1. α-cristobalite SiO2(101) surface with 4.9 single silanol groups per nm², band of the Si-O stretch of O bonded to Hf and Si (mixed with the Hf-O stretch of O bonded to Hf and Si; one mode per cell) at the reacting site after the step O-Hf(C5H5)(NMe2)2* → O-HfH(C5H5)(NMe2)* + MeN=CH2 (earlier: HfCp(NMe2)3 binds at O-H and loses NMe2 as HNMe2), cell area 1.6 nm²: DFT-PBEsol (remark: the product may have lower forms) average interatomic distance in the bonds that stretch 1.616 Å
2. reconstructed β-Si3N4(0001) without any termination, recoil ejection of Si from the surface, Si atom 0.61 Å below the topmost atom, with 4 Si-N bonds to the surface, 19.68 eV recoil along the outward surface normal, 1.50 nm² cell, 0 K, single trajectory: r²SCAN molecular dynamics sphere-integrated magnetic moment on the Si after 4.74 fs 0.00 μ_B, sphere-integrated magnetic moment on the Si after 9.93 fs 0.26 μ_B, sphere-integrated magnetic moment on the Si after 14.57 fs 0.00 μ_B, sphere-integrated magnetic moment on the Si after 20.62 fs 0.02 μ_B, sphere-integrated magnetic moment on the Si after 27.5 fs 0.16 μ_B, sphere-integrated magnetic moment on the Si after 34.11 fs 0.30 μ_B
3. Ni_1 on monolayer WS2: rev-vdW-DF2 (remark: the same calculation in r2SCAN+rVV10 missed its lab check on metal adatoms; the program warned about an electronic state) E_b of the adatom relative to the free atom (negative = bound) -3.171 eV
4. clean monoclinic HfO2(001) surface, surface O atom (bonded to Hf, and to N of the adsorbate; 0.4 Å above the adsorbate-free surface's top heavy atom; one of 2 alike) beside reacted NF3 (split into N (on O) and 3 × F (on Hf)), 0.95 nm⁻² coverage: PBEsol ΔSCF on r²SCAN+rVV10 geometries (remark: its lab check passed, but had no case like this; the surface is metastable, as it has a lower form; other products may be lower; less sure, as electrons probably drifted into a level that the hole pulls down) binding energy E_b of the oxygen 1s level with respect to the vacuum level of the surface without adsorbates (calibrated to one measured line) 538.60 eV, O 1s binding energy shift relative to the substrate peak 2.42 eV